First-principles data

rSCAN predicts that V$_{Rh}^{0}$ in CrFe$_4$Rh (space group F-43m, #216) (supercell size: 24 atoms) has a density of electronic states g(E) within roughly 0.4 eV on either side of the Fermi level of 1.107 states/eV per atom, a spin polarization near the Fermi level of 11.71 %, a net spin magnetic moment per cell of 60.67 Bohr magnetons and a maximum spin magnetic moment on a single atom of 3.327 Bohr magnetons. HSEsol predicts that Ag$_{Mg}$ in MgYPd (space group P-62m, #189) (substitution level 1/9) has a density of electronic states g(E) within roughly 0.4 eV on either side of the Fermi level of 0.600 states/eV per atom. LDA predicts that I$_{Se}$ (site 1 of 2) in ScSe (space group P6$_3$/mmc, #194) (substitution level 1/16) has a density of electronic states g(E) within roughly 0.4 eV on either side of the Fermi level of 0.521 states/eV per atom. r²SCAN predicts that V$_{P}^{0}$ (9-fold site) in Sc$_3$Ni$_4$P$_4$ (space group C2/m, #12) (supercell size: 33 atoms) has a density of electronic states g(E) within roughly 0.4 eV on either side of the Fermi level of 0.427 states/eV per atom. r²SCAN gives F₆NaRh (space group Fm3̄m) (remark: doubtful: the average over energy may be far from the value at the Fermi level itself, and can even change the other way) a density of electronic states g(E) within roughly 0.4 eV on either side of the Fermi level of 0.512 states/eV per atom. PBEsol predicts that Sr$_{i}^{0}$ in SrNi$_2$Ge (space group P6$_3$/mmc, #194) (supercell size: 32 atoms) has a density of electronic states g(E) within roughly 0.4 eV on either side of the Fermi level of 0.647 states/eV per atom. LDA predicts that Cd$_{Al}$ (11-fold site) in Cu$_2$Al$_3$ (space group P-3m1, #164) (substitution level 1/18) has a density of electronic states g(E) within roughly 0.4 eV on either side of the Fermi level of 0.272 states/eV per atom. r²SCAN predicts that Pd substituting for Rh in L12 TaRh3 (space group Pm-3m) (1 in 24) has a density of electronic states g(E) within roughly 0.4 eV on either side of the Fermi level of 0.567 states/eV per atom. HSE06 gives V$_{Bi}^{0}$ (12-fold site) in Ba$_7$Bi$_3$O$_2$ (space group I4/mmm, #139) (supercell size: 24 atoms) a density of electronic states g(E) within roughly 0.4 eV on either side of the Fermi level of 0.628 states/eV per atom. AM05 predicts that CuFe$_2$S$_3$ (space group Pnma, #62) has a density of electronic states g(E) within roughly 0.4 eV on either side of the Fermi level of 0.697 states/eV per atom. r²SCAN+D4 predicts that AgF$_2$ (space group Immm, #71) has a density of electronic states g(E) within roughly 0.4 eV on either side of the Fermi level of 0.566 states/eV per atom. r²SCAN+SOC gives Vac$_{V}^{0}$ (next to 4 V and 4 W) in V$_3$W (space group Fm-3m, #225) (supercell size: 32 atoms) a density of electronic states g(E) within roughly 0.4 eV on either side of the Fermi level of 1.247 states/eV per atom. HSE06 predicts that TiNbZn$_4$ (space group F-43m, #216) has a density of electronic states g(E) within roughly 0.4 eV on either side of the Fermi level of 0.771 states/eV per atom. LDA gives Si$_{Sb}$ in Sc$_2$Ti$_2$BiSb (space group I4mm, #107) (substitution level 1/5) a density of electronic states g(E) within roughly 0.4 eV on either side of the Fermi level of 1.170 states/eV per atom. r²SCAN+SOC gives Sn substituting for Ga in La2Ni3Ga2 (space group P21/m) (1 in 8) a density of electronic states g(E) within roughly 0.4 eV on either side of the Fermi level of 0.651 states/eV per atom. PBEsol gives S substituting for N (next to 4 Hf and 2 Zr) in HfZr3TiN5 (space group I4mm) (1 in 25) a density of electronic states g(E) within roughly 0.4 eV on either side of the Fermi level of 0.371 states/eV per atom. HISS gives La substituting for Sr in SrAuAg (space group Pnma) (1 in 8) a density of electronic states g(E) within roughly 0.4 eV on either side of the Fermi level of 0.342 states/eV per atom. r²SCAN+rVV10 gives Fr$_2$CuF$_6$ (space group Fm-3m, #225) a density of electronic states g(E) within roughly 0.4 eV on either side of the Fermi level of 0.312 states/eV per atom, a spin polarization near the Fermi level of 99.60 % and a maximum spin magnetic moment on a single atom of 0.623 Bohr magnetons. HSE06 gives a neutral In vacancy (site 1 of 2) in Zr4AuIn3 (space group P4/mmm) (32-atom cell) a density of electronic states g(E) within roughly 0.4 eV on either side of the Fermi level of 0.569 states/eV per atom. LDA gives Sc$_{Zn}^{0}$ (site 4 of 4) in Mg$_3$ScZn$_8$ (space group P3m1, #156) (supercell size: 36 atoms) a density of electronic states g(E) within roughly 0.4 eV on either side of the Fermi level of 0.391 states/eV per atom. r²SCAN gives Au$_{Pd}^{0}$ in PdAuBi$_6$ (space group R-3, #148) (supercell size: 32 atoms) a density of electronic states g(E) within roughly 0.4 eV on either side of the Fermi level of 0.488 states/eV per atom. HSE06 predicts that V$_{Cu}^{0}$ (site 3 of 6) in Ag$_2$Cu$_3$In (space group P3m1, #156) (supercell size: 48 atoms) has a density of electronic states g(E) within roughly 0.4 eV on either side of the Fermi level of 0.272 states/eV per atom. rev-vdW-DF2 gives B$_{C}$ (next to 3 Si and 1 Ta) in TaTi$_2$SiC$_4$ (space group P3m1, #156) (substitution level 1/16) a density of electronic states g(E) within roughly 0.4 eV on either side of the Fermi level of 0.244 states/eV per atom. BEEF-vdW predicts that Ga$_{Al}$ in Sc$_3$AlO (space group Pm-3m, #221) (substitution level 1/8) has a density of electronic states g(E) within roughly 0.4 eV on either side of the Fermi level of 0.677 states/eV per atom.